Computed values

At the r²SCAN level, Al7GeO48W12 (space group P1, #1) shows a calculated density of 5.12 g/cm3, a decomposition energy (negative if stable) of 40 meV per atom and an atomization energy per atom of 6.35 eV atom⁻¹.
At the r²SCAN+rVV10 level, CsDySeS (space group R3m) shows a calculated density of 5.61 g/cm3 and a decomposition energy (negative if stable) of 8 meV per atom.
At the r²SCAN level, Tm3Bi13O24 (space group P1) shows a calculated density of 9.43 g/cm3 and a decomposition energy (negative if stable) of 35 meV per atom.
According to r²SCAN, BrCsPb26Se26 (space group Fm-3m, #225) has a calculated density of 7.82 g/cm3, a decomposition energy (negative if stable) of 26 meV per atom and an atomization energy per atom of 3.31 eV atom⁻¹.
At the HSE06 level, Hf3O24PdV8 (space group P-1, #2) shows a calculated density of 4.88 g/cm3.
At the r²SCAN level, La3ThO6I (space group Cmcm) shows a calculated density of 6.27 g/cm3, a decomposition energy (negative if stable) of 44 meV per atom and an atomization energy per atom of 6.89 eV atom⁻¹.
According to r²SCAN, Co2Ni3Sr (space group P6/mmm, #191) has a calculated density of 7.21 g/cm3 and an atomization energy per atom of 4.06 eV atom⁻¹.
According to r²SCAN+rVV10, KPZn (space group P6_3/mmc, #194) has a calculated density of 3.16 g/cm3, a decomposition energy (negative if stable) of -103 meV per atom and an atomization energy per atom of 2.63 eV atom⁻¹.
At the r²SCAN+rVV10 level, CsNb3Sb4Sn (space group P6/mmm, #191) shows a calculated density of 6.36 g/cm3, a decomposition energy (negative if stable) of 22 meV per atom, an atomization energy per atom of 4.35 eV atom⁻¹ and a density of states at the Fermi level of 0.26 per eV per atom.
According to r²SCAN+rVV10, GdHg10LiS8Se4 (space group P1, #1) has a calculated density of 7.49 g/cm3, a decomposition energy (negative if stable) of 85 meV per atom and an atomization energy per atom of 2.50 eV atom⁻¹.
At the r²SCAN level, Ba5O24Ru6 (space group P-1, #2) shows a calculated density of 4.51 g/cm3, a decomposition energy (negative if stable) of 37 meV per atom, an atomization energy per atom of 4.95 eV atom⁻¹ and a density of states at the Fermi level of 0.22 per eV per atom.
At the r²SCAN level, O12Pt2Ru3Zn (space group Cmm2, #35) shows a calculated density of 8.25 g/cm3, a decomposition energy (negative if stable) of 12 meV per atom, an atomization energy per atom of 4.66 eV atom⁻¹ and a density of states at the Fermi level of 0.16 per eV per atom.
At the r²SCAN level, As2Co3Ge (space group Pnma, #62) shows a calculated density of 8.52 g/cm3, a decomposition energy (negative if stable) of 1 meV per atom, an atomization energy per atom of 4.15 eV atom⁻¹ and a density of states at the Fermi level of 0.31 per eV per atom.
According to r²SCAN, AuCa4Sb2 (space group I-42d, #122) has a calculated density of 4.84 g/cm3, a decomposition energy (negative if stable) of 81 meV per atom, an atomization energy per atom of 3.44 eV atom⁻¹ and a density of states at the Fermi level of 0.49 per eV per atom.
According to r²SCAN, B2CuIr2 (space group C2, #5) has a calculated density of 11.32 g/cm3, an atomization energy per atom of 6.23 eV atom⁻¹ and a density of states at the Fermi level of 0.221 per eV per atom.
According to r²SCAN+rVV10, BiLi7S2 (space group C2/m, #12) has a calculated density of 3.16 g/cm3, a decomposition energy (negative if stable) of 78 meV per atom and an atomization energy per atom of 3.08 eV atom⁻¹.